DFT results

Q: What does DFT-r2SCAN give for Cd_In-H_i in zinc-blende indium monophosphide (F-43m) (charge 0, C3v symmetry, local vibrational mode: the 3rd highest of 3 found about its light atoms, mostly of atoms other than the defect's H, in a phonon gap)?
A: The fractional contribution to the mode kinetic energy from a P neighbour 1.41 Å away from the H of the defect is 0.79 and the mode kinetic energy fraction on the defect H is 0.02.

Q: What does DFT-r2SCAN give for Mn_Ga-S_N in wurtzite gallium mononitride (P6_3mc) (charge 0, Cs symmetry, local vibrational mode: the highest of 3, in a phonon gap)?
A: The mode kinetic energy fraction on the defect S is 0.75, the fraction of the mode's kinetic energy on a Ga atom 2.23 Å from the defect's S atom (larger fraction of 2 such atoms) is 0.15, the fraction of the mode's kinetic energy on a Ga atom 2.23 Å from the defect's S atom (smaller fraction of 2 such atoms) is 0.06 and the angle between the c axis and the displacement of the defect S atom is 75 deg.

Q: What does DFT-r2SCAN give for Ag_Zn-Li_i in wurtzite zinc monoxide (charge +1, Cs symmetry, local vibrational mode: the 2nd highest of 5) (remark: may lie within the host's longitudinal optical band)?
A: The proportion of the vibrational mode's kinetic energy carried by an O neighbour 1.84 Å away from the Li of the defect (greater share of 2 such neighbours) is 0.29, the fractional contribution to the mode's kinetic energy from the smaller contributor of 2 oxygen atoms 1.84 Å from the defect's lithium is 0.28 and the mode kinetic energy fraction on the defect Li is 0.16.